Calculated properties

When Zr₈N₅ (Pm, #6) is calculated with r2SCAN meta-GGA, the heat of formation is -1.52 eV atom⁻¹.
When Cs2CuO3 (C2/c) is calculated with r2SCAN meta-GGA, the heat of formation is -0.87 eV atom⁻¹.
We ran DFT (PBE) on CH₂B₂O₂ (I2₁2₁2₁, #24) and found that its heat of formation is -1.20 eV atom⁻¹.
We ran r2SCAN+U on Ba₂AgFeO₆ (Fm3̄m, #225) and found that its heat of formation is -1.74 eV atom⁻¹.